low-density amorphous InGaZnO4 (5.24 g/cm³), Zn atom (neighbours O at 1.93, 1.98 and 2.08 Å; H at 1.60 Å; nearest metal Ga at 2.94 Å; 1.6 Å from the defect) at interstitial H (charge -1; as H on metal; nearest metals Zn at 1.6 Å, Zn at 1.7 Å, Ga at 2.7 Å, Zn at 3.1 Å and In at 3.1 Å); HSE06 ΔSCF on r2SCAN geometries (remark: not checked against measurements; a learned potential made the glass; usually not the lowest form at this charge; without the cell's charged background, about 0.2 eV higher per unit of positive charge); core-level Zn 2p binding-energy shift (relative to its element's mean in the defect-free film) -0.43 eV